DFT results

Compound  Case  Functional  Remark  Adsorption energy (negative if bound) [eV]
MeOH adsorbed on Si(100)-(2×1), with one NH2 and one H on each dimer, and every NH2 on the same side of the row  undissociated, 0.85 molecules/nm²  rev-vdW-DF2//r2SCAN+rVV10  not checked against measurements  -0.59
neopentane adsorbed on α-cristobalite SiO2(101) with 4.9 single silanols per nm²  undissociated, 0.61 molecules/nm²  ωB97M-V//r2SCAN+rVV10  the same calculation in r2SCAN+rVV10 missed its lab check  -0.36